At the rev-vdW-DF2//r2SCAN+rVV10 level, the reaction PhSH → SPh* + H* (by S-H scission, opening one of the surface's Si-O bonds; PhSH = benzenethiol) on methylated a-SiO2 representing SiOCH, with surface densities of 2.8 nm⁻² for Si-CH3 and 1.4 nm⁻² for OH (1.45 nm² supercell) (remark: not checked against measurements; one patch of a glass that a learned potential made; the slab may have a lower form) shows a final-state energy with products adsorbed, relative to reactants at infinite separation of -1.11 eV.
According to RPBE//rev-vdW-DF2, the conversion of surface-bound RuCl2(CO)3 and Si(CH3)3 into surface-bound RuCl(CO)3 and SiCl(CH3)3 on Ru(0001) (remark: this method puts whole depositions too far uphill) has a reaction energy at infinite separation of the adsorbed species of -0.11 eV.